| crystal | space group | method | remark | calculated band gap Eg [eV] |
|---|---|---|---|---|
| In₆Ba₈O₁₇ | #12 | GW (G0W0@r²SCAN) | - | 2.06 |
| Fe₅Ag₂NaS₉ | #4 | r²SCAN | - | 0.46 |
| AlCa₃As₃ | #62 | G0W0 with spin-orbit coupling | - | 1.73 |
| MnMg₃O₄ | #221 | r²SCAN+U | - | 2.76 |
| CoHf2Se6 | P-3m1 | r²SCAN+rVV10 | without spin-orbit coupling | 0.07 |
| ordered Sn₀.₇₅Ge₀.₂₅Te | #6 | r²SCAN+rVV10 | - | 0.30 |
| Ca₂Ge₃O₈ | #166 | r²SCANh | - | 4.36 |
| MnCrF7 | C2221 | r²SCAN+U+rVV10 | - | 2.29 |
| CdSrI₄ | #63 | HSE | - | 3.42 |
| Si2Se3 | C2/m | r²SCAN+rVV10 | - | 2.42 |
| MoCu₄O₅ | #12 | r²SCAN | - | 0.62 |
| B₅C₃₆N₅ | #156 | HSE | - | 0.00 |